Computed values

LC-ωPBE-D3(BJ)/SMD//B3LYP-D4 with no outer waters and a literature proton hydration energy gives the aqueous half-reaction [WO2Cl2(OH)2]²⁻ + e⁻ ⇌ [WO3Cl2]³⁻ + H2O (remark: the same calculation in ωB97M-V/SMD missed its lab check; the method's mean absolute error on like measurements is 0.44 V) a standard electrode potential relative to the standard hydrogen electrode (SHE) of -2.39 V.
HSE06 on r2SCAN+rVV10 geometries gives P21/c Hf0.5Zr0.5O2 with 6.25% of the cations replaced by Sn (epitaxially strained to the (001) plane of the polar phase at +2% biaxial strain, in its own lowest-energy orientation, single Hf15Zr15Sn2O64 SQS) (remark: not checked against measurements) a relative energy with respect to the ferroelectric Pca2_1 film of -88.2 meV per formula unit.
HSE06 on r2SCAN geometries gives an O atom (bonded to 3 Ga; 3.27 Å from the defect) at interstitial H (charge +1; as a hydroxyl; nearest metals Ga at 2.3 Å, Ga at 2.4 Å, Ga at 2.7 Å, Ga at 2.9 Å and Ga at 3.0 Å) in Ga-Zn-O in the amorphous phase (Ga:Zn at. ratio 5:1) (remark: such values missed their lab check; a learned potential made the glass) a ¹⁷O quadrupolar coupling constant C_Q of 5.93 MHz.
r2SCAN+rVV10 predicts that the etch step (*Si)SiF3 + H2O(g) → *SiH + SiF3(OH)(g) (H2O breaking the last Si-Si back bond; once the site has reacted with 2 F2) on F-terminated Si(110) (one F per surface Si atom) (simulation cell of 1.25 nm²) (remark: may include the relief of strain in an etched pit) has an outward surface dipole change per cell from before to after the step, with any gas-phase product removed of 0.05 e Å.
HSE06 on r2SCAN geometries predicts that Si_Ga at the Ga core of the perfect 60° dislocation in gallium arsenide (F-43m, No. 216) (Burgers vector 1/2⟨110⟩, line along ⟨110⟩, glide plane (111), core structure: glide set, with a 5/7 ring and a single period, one defect per 16.0 Å of line) (remark: not checked against measurements) has a most stable charge state at the dislocation core with the Fermi level at mid-gap of -1 e and a thermodynamically stable defect charge state in bulk, midgap Fermi level of 1 e.
B3LYP-D4/C-PCM gives the intermediate in the aqueous cleavage of the Si-Cl bond of Si(SiH3)3-Cl (a cluster model of silicon after a halogen's etch) by HF2⁻ (4 further explicit waters, etchant at 1 mol/L, associative path; at this point: adduct) a Si–Cl distance to the leaving group of 2.701 Å, a length of the new Si-F bond of 1.732 Å and a ∠(new bond, bond to LG) of 180 degrees.
TASK on r2SCAN+rVV10 geometries gives a short-circuited Pt(111)/Hf0.5Zr0.5O2(111)/Pt(111) capacitor with the film in the ferroelectric Pca2_1 phase (6 cation planes thick, ordered alloy, fcc Pt strained to fit the film, abrupt single-domain model, polarization counted from cubic fluorite, with Ta in place of all the outermost cations and 1/2 O added for each outermost cation at its top interface, polarized away from the top interface) (remark: not checked against measurements; an electrode reconstructed; an electrode reconstructed in the reference capacitor) a ΔΦ_Bn (top interface, vs. stoichiometric interface) of -0.76 eV.
binary-encounter-Bethe (BEB) theory on G0W0 levels//ωB97X-D3(BJ) gives gaseous CF3I (name: trifluoroiodomethane) (remark: this method missed its lab check) a maximum total ionisation cross section by electron impact of 9.51 Å².
r2SCAN with half a core hole predicts that an O atom (of a hydroxyl; neighbours Ga at 1.93 Å (which has 5 O), Zn at 2.02 Å (5 O), Zn at 2.14 Å (4 O); H at 0.983 Å; 0.98 Å from the defect) at interstitial H (charge +1; as a hydroxyl; nearest metals Zn at 2.3 Å, Ga at 2.6 Å, Ga at 2.6 Å, Zn at 2.6 Å and Zn at 2.7 Å) in amorphous Ga-Zn oxide (Ga:Zn = 1:1) (remark: such values missed their lab check; a learned potential made the glass) has an O K-edge onset energy relative to that of the same atom in the defect-free cell of 1.93 eV and an O K-edge XAS centroid shift vs. the same atom in the defect-free structure of 1.41 eV.
r2SCAN + Kubo-Greenwood on PBEsol geometries gives randomly placed Cl atoms on Si sites in RuSi (Pm-3m) (6.1 per 100 lattice sites, or 12% of the Si sites, atoms at rest, averaged over directions) a residual electrical resistivity of 93.2 uOhm cm and a residual resistivity per unit defect concentration of 15 μΩ cm per % of sites.
HSE gives interstitial oxygen near the interface between amorphous Al2O3 and the underlying amorphous InGa3Zn2O8 (1.9 Å into the amorphous InGa3Zn2O8 from interface 1, bonded to 2 Ga + 1 Zn at charge +1, bonded to 1 Ga + 1 In + 1 Zn at charge -2) (remark: one site in one model; the defect moves or rebonds away from this site; its depth differs with its charge; this method missed its lab check) an effective correlation energy U_eff at charge state 0 of 0.93 eV.
PBEsol ΔSCF on r2SCAN+rVV10 geometries predicts that a Cl atom (in Cl4W; bonded to W, and to 2 Mo of the surface) of reacted WCl5 (split into Cl4W (on Mo and O) and Cl (on Mo)) on Mo(110)-(2×1) with 0.5 ML of O in threefold hollow sites (0.89 nm⁻² coverage) (remark: its lab check passed, but had no case like this; other products may be lower) has a Cl 2p3/2 binding energy (referenced to the Fermi level, calibrated to one measured line) of 199.16 eV.